Crystal  Symmetry  Method  Result
Hg₂I₃Cl  Pmm2  HSE06 hybrid DFT  calculated bandgap energy 1.87 eV
Ga₄AgIr₃Sr₂  P4̄m2  r2SCAN meta-GGA  Fermi-level density of states g(E_F) in the presence of SOC 0.45 per eV per atom
SnLa₆Ge  P4/mmm  r2SCAN meta-GGA  ε′(633 nm) -6.1; optical dielectric constant (imaginary part, 633 nm) 23
Pt₂TiMgSb₂  I4̄2d  r²SCAN + SOC  valence-band Δ_SO 0.49 eV; energy separation of the spin-split valence bands 32 meV; valence-band spin-splitting coefficient α 0.38 eV Å; conduction band spin-splitting energy 0.00 meV
V₂Ca₂O₇  P1̄  r2SCAN meta-GGA  elastic shear modulus 41.8 GPa; elastic modulus (E) 106 GPa; Poisson ratio 0.27; volumetric mass density 3.38 g/cm3; inverse volume compressibility 68.4 GPa; universal elastic anisotropy index 1.2
BaSbTeO₆  P312  r2SCAN meta-GGA  mean Bader basin volume V_Bader of Ba 26.5 Å^3; mean Bader basin volume V_Bader of Sb 9.4 Å^3; mean Bader basin volume V_Bader of Te 11.7 Å^3; mean Bader basin volume V_Bader of O 16.7 Å^3
Pd₂CuSe₂  Ibam  r2SCAN meta-GGA  average partial charge on copper by Bader partitioning 0.35 e; average partial charge on palladium by Bader partitioning 0.12 e; average partial charge on selenium by Bader partitioning -0.29 e
MgPdIn  Pnma  r2SCAN meta-GGA  interband contribution to ε_2 at 3 eV 11; interband contribution to ε_2 at 5 eV 4.5